[LAK on r2SCAN geometries] amorphous In-Ga-Zn oxide (In:Ga:Zn = 1:3:2), O atom (bonded to 2 Ga and 1 Zn; 3.60 Å from the defect) at interstitial H (charge -1; as a hydroxyl; nearest metals Ga at 2.4 Å, Ga at 2.5 Å, Ga at 2.5 Å, Ga at 2.7 Å and In at 3.3 Å) (remark: such values missed their lab check; a learned potential made the glass; it may ionize in a larger cell; metals trap two of the electrons, and in HSE06 such forms are almost never as stable as charge +1): oxygen-17 quadrupolar coupling C_Q = 4.54 MHz
[r2SCAN-D4//ωB97X-D3(BJ)] pre-reactive complex for gas-phase ligand exchange between AlCl₃ and SiH₃N(CH₃)₂ to give Al(N(CH₃)₂)Cl₂ and SiH₃Cl, S = 0 (remark: not checked against measurements): H_rel (298 K, separated reactants as zero) = -152.7 kJ/mol
[r2SCAN] amorphous indium gallium zinc oxide with an atomic ratio of In:Ga:Zn = 2:1:1, O atom (bonded to 2 In and 1 Ga; 3.75 Å from the defect) at an O vacancy holding two H (charge +2; as one H on metal and a hydroxyl; the missing O was bonded to 1 In, 1 Ga and 2 Zn; nearest metals In at 1.8 Å, Zn at 2.0 Å, Zn at 2.2 Å, Ga at 2.4 Å and Zn at 3.6 Å) (remark: such values missed their lab check; a learned potential made the glass): oxygen-17 quadrupolar coupling C_Q = 5.77 MHz, asymmetry parameter of the nuclear quadrupole interaction = 0.53
[ωB97M-V//ωB97X-D3(BJ)] the gas-phase dissociative electron attachment e⁻ + Hf(NMe2)3(OiPr) → Hf(NMe2)3 + OiPr⁻ (remark: not checked against measurements): thermodynamic threshold energy at 0 K = 3.70 eV
[r2SCAN-D4//ωB97X-D3(BJ)] gas-phase dissociative ionization e⁻ + GeCl(NMe2)2 → GeCl(NMe2) + NMe2⁺ + 2 e⁻ (remark: not checked against measurements; a ground state's spin is unsure; the ion is taken intact, though it has a lower isomer): thermodynamic threshold energy at 0 K = 9.51 eV
[DD-RSH-CAM] alpha-alumina (R3̄c), Ta_Al defect (remark: spin-orbit coupling matters here, and is left out; less sure for a partly filled d or f shell; the host's gap may be too wide): (+2/+1) defect level above the top of the valence band = 5.55 eV, (+2/+1) defect level below the bottom of the conduction band = 4.43 eV, (+1/0) defect level above the top of the valence band = 6.67 eV, (+1/0) defect level below the bottom of the conduction band = 3.31 eV, (0/-1) defect level above the top of the valence band = 8.00 eV, (0/-1) defect level below the bottom of the conduction band = 1.98 eV
[PBE0-D3(BJ)//ωB97X-D3(BJ)] the gas-phase dissociative ionization e⁻ + Se(OH)(OMe) → Se(OMe)⁺ + OH + 2 e⁻ (remark: not checked against measurements): thermodynamic threshold energy at 0 K = 11.49 eV
[r2SCAN] an N dangling bond (backed by two Si and one Ga) near the interface of Si3N4 on the polar faces of Al0.25Ga0.75N, 1.4 Å into the amorphous Si3N4 from interface 1, the metal face, (0001), of Al0.25Ga0.75N against Si3N4, Fermi level at the VBM of Al0.25Ga0.75N, against H2 molecules (remark: one site in one model; not checked against measurements): formation energy relative to the H-passivated site (q = -1) = 2.84 eV
[scalar-relativistic Hartree-Fock] isolated neutral Ca–Te atom pair, lowest electronic state obtained, classical binary collision, repulsive part of the potential only, energy in the centre-of-mass frame (remark: not checked against measurements): MTCS at 100 eV = 5.09 Å², MTCS at 300 eV = 2.96 Å², MTCS at 1000 eV = 1.47 Å², MTCS at 3000 eV = 0.725 Å²
[r2SCAN] amorphous indium gallium zinc oxide with an atomic ratio of In:Ga:Zn = 3:1:2, 11 non-hydroxyl O atoms (those within 4 Å of the defect) at interstitial H (charge -1; as a hydroxyl; nearest metals Zn at 2.5 Å, Ga at 2.6 Å, Zn at 2.6 Å, Zn at 2.6 Å and In at 2.7 Å) (remark: not checked against measurements; a learned potential made the glass; it may ionize in a larger cell; metals trap two of the electrons, and in HSE06 such forms are almost never as stable as charge +1; includes a lasting rearrangement of the glass; without the cell's charged background, about 0.2 eV higher per unit of positive charge): mean O 1s binding energy shift in the initial-state approximation, relative to the same atoms without the defect = -0.19 eV
[PBE0-D3(BJ)] gas-phase reaction SiH3(hmds) → SiH3 + hmds, hmds: bis(trimethylsilyl)amido: r(Si-N), leaving ligand, reactant geometry = 1.730 Å, overall Wiberg-Mayer bond order between the leaving ligand and the rest of the complex = 0.88, relaxed force constant (1/compliance constant) of the scissile bond = 393 N/m, Bader charge of the leaving ligand in the reactant = -0.77 e, electronic bond dissociation energy without fragment relaxation = 458 kJ/mol
[r2SCAN+rVV10] vacancy-compensated Al-doped ZrO₂ (monoclinic, P21/c) with 6.25% Al on cation sites and 1.56% vacancies on O sites, on a (001) polar-phase template at -1% epitaxial strain, in its own energetically favored orientation, one Zr₃₀Al₂O₆₃ quasirandom configuration: crystal volume per cation-sublattice site = 34.21 Å³, average in-plane normal stress, (σ1 + σ2)/2, tension positive = -4.1 GPa
[r2SCAN+rVV10] SiMe3(OMe) adsorbed on a free monolayer of MoS2, coverage 0.72 per nm², intact: substrate deformation energy E_def,sub = 0.00 eV, distortion energy of the adsorbate, E_dist,ads = 0.01 eV, interaction energy between the distorted adsorbate and distorted surface = -0.44 eV, E_ads,nl (nonlocal dispersion part of the adsorption energy) = -0.34 eV
[r2SCAN+rVV10] BuOH adsorbed on bare Cu(111), coverage 1.14 per nm², intact (remark: this method missed its lab check): adsorption energy (negative if bound) = -0.86 eV
[a collision-limit estimate on ωB97M-V//PBE0-D3(BJ)] gas-phase reaction SnH3(OMe) → SnH3 + OMe (remark: not checked against measurements): upper-bound log10 k(p→∞) at 200 °C, with k in s⁻¹ = -16.8, upper-bound log10 k(p→∞) at 300 °C, with k in s⁻¹ = -10.8, upper-bound log10 k(p→∞) at 400 °C, with k in s⁻¹ = -6.6
[r2SCAN] low-density amorphous InGaZnO₄ (5.53 g/cm³), In atom (bonded to 4 O; to 5 O without the defect; 2.30 Å from the defect) at an O vacancy holding one H (charge +1; as H on metal; the missing O was bonded to 1 In, 1 Ga and 1 Zn; nearest metals Ga at 1.7 Å, Zn at 2.0 Å, In at 2.3 Å, Ga at 2.8 Å and Ga at 3.3 Å) (remark: not checked against measurements; a learned potential made the glass; includes a lasting rearrangement of the glass; without the cell's charged background, about 0.2 eV higher per unit of positive charge; with the core hole its sign may differ): initial-state indium 1s core-electron binding energy minus its mean value in the film without defects = 0.86 eV, In 1s binding energy shift in the initial-state approximation, relative to the same atom without the defect = 0.62 eV
[RPBE//rev-vdW-DF2] Cu(vtms) adsorbed on Al-terminated θ-CuAl2(001), vtms: vinyltrimethylsilane, SiC5H12 (remark: the same calculation in rev-vdW-DF2 missed its lab check): formation energy w.r.t. Cu(s) + CH₄(g) + SiH₄(g) + H₂(g) = 3.49 eV
[r2SCAN on r2SCAN+rVV10 geometries] clean (110) surface of molybdenum, F atom (in C4F4; bonded to C; one of 2 alike) of reacted hexafluorobutadiene (split into C4F4 (on Mo) and 2 × F (on Mo)), coverage 0.89 × 10¹⁴ cm⁻² (remark: other products may be lower): Bader effective charge of fluorine in the ground state = -0.66 e, Q_Bader of F (final state, incl. core-hole charge) = 0.03 e, increase in the adsorbate's Bader electron population with the core hole (an overestimate of the charge transfer) = 0.69, range of initial-state F 1s core-level shifts among like atoms (max − min) = 0.27 eV
[harmonic transition-state theory on RPBE//rev-vdW-DF2] NH(ads) + O(ads) → OH(ads) + N(ads) on Si-terminated Mo₃Si(110): log10 of the forward rate constant in s⁻¹ at 200 °C, per site at unit coverages = 6.3, log10 of the forward rate constant in s⁻¹ at 300 °C, per site at unit coverages = 7.5, log10 of the forward rate constant in s⁻¹ at 400 °C, per site at unit coverages = 8.3, log10(k_rev/s⁻¹) at 300 °C, per site at unit coverages = 10.2
[PBEsol] Sc-Cu-In compound ScCu₄In (F4̄3m), at the r2SCAN equilibrium geometry: Sharvin conductance per unit area through the (001) plane = 0.0685 ×10¹⁵ S/m², Sharvin conductance per unit area through the (110) plane = 0.0718 ×10¹⁵ S/m², Sharvin conductance per unit area through the (111) plane = 0.0720 ×10¹⁵ S/m²
[r2SCAN+rVV10] Na adatom on free-standing 1L 1H-MoS₂ with one top-face S atom exchanged for O, at its adsorption site for approach from above (remark: the spin state depends on the k-mesh): local magnetic moment on the Na atom from Hirshfeld partitioning = 0.00 μ_B, net magnetic moment (spin) = 1 μ_B
[HSE06-D3(BJ)//r2SCAN+rVV10] (111) surface of silicon with every outermost atom terminated by a single hydrogen atom, etch step (*Si)SiH2(OH) + HCl(g) → *SiH + SiH2Cl(OH)(g) (HCl breaking the last Si-Si back bond), periodic slab with a lateral area of 1.15 nm² (remark: its k-points omit Γ, so the gap may be too wide): slab LUMO energy vs. vacuum after reaction, with any gas-phase product removed = -3.45 eV
[r2SCAN+rVV10] a free-standing (101) film of 8 cation layers cut from polar orthorhombic (Pca21) HfO2, polar axis c, with 1 × (O added as a peroxide) on each face per 36 Å² cell (remark: not checked against measurements; it may have no barrier to the lower form; only metastable): interlayer separation Δz between cation planes 7 and 8 (plane 1 at the positive polar surface) = 1.615 Å
[scalar-relativistic LDA] isolated neutral Be–Pb atom pair, lowest electronic state found, relative to the separated-atom limit (remark: not checked against measurements; lacks spin-orbit coupling, which matters here): interatomic potential at 0.8 Å = 123.3 eV, interatomic potential at 0.9 Å = 78.06 eV, interatomic potential at 1 Å = 50.56 eV, interatomic potential at 1.1 Å = 33.35 eV, interatomic potential at 1.2 Å = 22.22 eV, interatomic potential at 1.3 Å = 14.82 eV
[rev-vdW-DF2//r2SCAN+rVV10] fluorinated m-HfO₂(1̄11) with 18.3 F/nm², reaction Hf(PMe3)2* + 4 F* → Hf vacancy + HfF4(PMe3)2(g) at a top Hf atom (originally bonded to already come out onto the surface, 6.3 Å from its site, and has 6 F), after surface restructuring, in a cell of 1.31 nm² (remark: not checked against measurements; a state may be metastable; the surface has many rebuilt forms, and lower ones may exist; the surface is metastable, as it has a lower form): energy to desorb the etch product = 3.45 eV
[ωB97M-V/SMD//B3LYP-D4] aqueous cleavage of the Si-N bond of Si(NH2)2-NH in the ring Si(NH2)2NH(SiH2NH)2 (a cluster model of silicon nitride) by HF with H3O⁺, 3 additional explicit water molecules, 1 M preassociated etchant, associative pathway (remark: this method missed its lab check; probably overstates the barrier, as another protonated group would leave first; another path, with a much lower barrier, may be taken instead; ωB97M-V's Si-N barriers are far below those from measured etch rates): Gibbs free energy barrier at 25 °C (largest rise from the reactants or any preceding minimum) = 25.5 kJ/mol, per-bond log10 TST rate (rate in s⁻¹) for 1 M preassociated etchant at T = 25 °C = 8.3
[rev-vdW-DF2] reaction AlCl₂I(a) → AlClI(a) + Cl(a) on Al-terminated γ-TiAl(110) (remark: this method missed its lab check): forward activation barrier from the adsorbed reactant = 0.18 eV, ETS relative to the gas-phase reactant = -1.94 eV
[rev-vdW-DF2//r2SCAN+rVV10] TiCl4 adsorbed on bare GaSb(110), coverage 0.63 per nm², intact (remark: the same calculation in r2SCAN+rVV10 missed its lab check): adsorption energy (negative if bound) = -0.67 eV
[HSE06] zinc-blende Si₀.₅Ge₀.₅, Fᵢ–P_Ge pair, ordered alloy, lowest-energy configuration for each charge state (remark: not checked against measurements): lowest principal value of the force dipole tensor at defect charge q = 0 (positive when it dilates the crystal) = 1.1 eV, intermediate principal elastic dipole component, charge 0 (sign convention: positive = expansive) = 1.1 eV, maximum eigenvalue of the elastic dipole tensor Pij for q = 0 (positive = expansive) = 1.4 eV
[PBEsol on r2SCAN geometries] single Cu interstitial in amorphous sp² BN, charge state +1, EF at midgap, averaged over the lowest-energy site of each cell (remark: not checked against measurements; the glass is a bond-switching model; the guest binds to a flaw of the glass in some cells; the glass settled further in some cells): heat of solution relative to bulk Cu = 0.63 eV, E_sol (ref. free Cu atom) = -3.44 eV
[ωB97M-V//ωB97X-D3(BJ)] gaseous Ir(C5Me5), name: (pentamethylcyclopentadienyl)iridium (remark: a ground state's spin is unsure): energy change on structural relaxation of the cation after vertical ionization = -0.23 eV, anion relaxation energy (E_relaxed − E_neutral geometry) = -0.15 eV
[transition-state theory on optB88-vdW//r2SCAN+rVV10] Cu2O(100) with 5.6 bridging OH per nm² (a model of copper's native oxide), reaction O-H* + HfCl4 → O-HfCl3* + HCl at a full inhibitor layer of ethanol (bound by EtOH + OH* → C2H5O* + H2O; 5.6 per nm²), less one molecule per cell,, 1.43 nm² cell, gas at 10 Pa (remark: not checked against measurements; with estimated vibrations): log10(net TOF / s⁻¹) at 150 °C, without competing reactions = 0.9, log10(net TOF / s⁻¹) at 250 °C, without competing reactions = 0.6, log10(net TOF / s⁻¹) at 350 °C, without competing reactions = 0.5